Calculated properties

Crystal; Symmetry; Case; Theory; Result; experiment
AlTeBr; Pnma; -; r²SCAN+rVV10; "mass density 4.00 g/cm3; cohesive energy of the solid 3.44 eV per atom"; -
In2Te; No. 69; -; DFT (r2SCAN); "mass density 6.65 g/cm3; energy above the convex hull of competing phases 98 meV per atom; cohesive energy of the solid 2.58 eV per atom; total DOS at the Fermi energy 0.37 per eV per atom"; In2Te (phase not stated): density 6.47 g/cm³
Cs2KZrOF5; No. 107; -; DFT (r2SCAN); "mass density 4.19 g/cm3; energy above the convex hull of competing phases -5 meV per atom; cohesive energy of the solid 4.90 eV per atom"; -
Mg7Hg8Si17As32; No. 82; spin polarisation off; r²SCANh; mass density 5.12 g/cm3; -
La5Ga2Bi; No. 140; -; r²SCAN+rVV10; "mass density 6.93 g/cm3; energy above the convex hull of competing phases 10 meV per atom; cohesive energy of the solid 4.43 eV per atom; total DOS at the Fermi energy 0.72 per eV per atom"; -
Sc3NiAl3Si2; No. 189; -; DFT (r2SCAN); "mass density 3.71 g/cm3; energy above the convex hull of competing phases -44 meV per atom; cohesive energy of the solid 4.86 eV per atom; total DOS at the Fermi energy 0.40 per eV per atom"; -
cubic WC; -; -; DFT (r2SCAN); "mass density 15.65 g/cm3; cohesive energy of the solid 7.48 eV per atom; total DOS at the Fermi energy 0.498 per eV per atom"; "WC (P-6m2): cohesive energy 376 kcal/mol; WC (hexagonal, P-6m2): density 15.72 g/cm³"
Sc2GeTe; No. 160; -; r²SCAN+rVV10; "mass density 5.16 g/cm3; cohesive energy of the solid 4.87 eV per atom; total DOS at the Fermi energy 0.167 per eV per atom"; -
ScTiN2; No. 123; -; DFT (r2SCAN); "mass density 4.85 g/cm3; energy above the convex hull of competing phases 37 meV per atom; cohesive energy of the solid 6.60 eV per atom; total DOS at the Fermi energy 0.28 per eV per atom"; -
Ni5Se8; No. 216; -; r²SCAN+rVV10; "mass density 6.47 g/cm3; energy above the convex hull of competing phases 19 meV per atom; cohesive energy of the solid 3.90 eV per atom; total DOS at the Fermi energy 0.51 per eV per atom"; -
CaEuN2; C2/m; -; r²SCAN+rVV10; "mass density 5.31 g/cm3; energy above the convex hull of competing phases 14 meV per atom; cohesive energy of the solid 4.59 eV per atom; total DOS at the Fermi energy 0.16 per eV per atom"; -
AgIn2AsTe2; No. 119; -; r²SCAN+rVV10; "mass density 5.84 g/cm3; energy above the convex hull of competing phases 11 meV per atom; cohesive energy of the solid 3.07 eV per atom"; -